Computed values

Compound  System  Theory  ⟨dNN⟩ [Å]  Slab thickness d between the centres of the outermost atoms [Å]  Minimum interatomic distance [Å]
trigonal lithium metaniobate  (11-20) surface, 5.1 Å thick  PBEsol  1.852  4.716  1.784